{"formula": "ZnInGaO4", "sg": "R3m", "case": "vacancy on O's site, ordered model, (1 Zn + 3 In)-coordinated O site, neutral", "xc": "HSE06 (partly with r2SCAN force constants) + T-matrix", "remark": "not checked against measurements; the real, disordered material conducts heat much less well; a lower structure may have been missed; this charge state may not be the stable one", "resonant phonon-scattering frequency [THz]": 1.6}
{"formula": "4H-carborundum", "sg": "P63mc, #186", "case": "fluorine on the carbon site (FC), 4H polytype, +3 charge state at the carbon h site", "xc": "HSE06 (partly with r2SCAN force constants) + T-matrix", "remark": "not checked against measurements; the defect's scattering is probably a little low; a weak resonance can come from the cell's size; rough, as a distortion around the defect is nearly unstable", "resonant phonon-scattering frequency [THz]": 3.6}
{"formula": "carbon (C)", "sg": "Fd-3m, #227", "case": "substitutional scandium impurity (ScC), q = +1", "xc": "HSE06 (partly with r2SCAN force constants) + T-matrix", "remark": "not checked against measurements; rough, as its electronic state depends on the k-points", "resonant phonon-scattering frequency [THz]": 4.3}
{"formula": "periclase (magnesium monoxide)", "case": "antimony on the magnesium site (SbMg), q = +1", "xc": "PBEsol (partly with r2SCAN force constants) + T-matrix", "remark": "not checked against measurements; the defect's scattering is probably a little low; a weak resonance can come from the cell's size", "resonant phonon-scattering frequency [THz]": 4.0}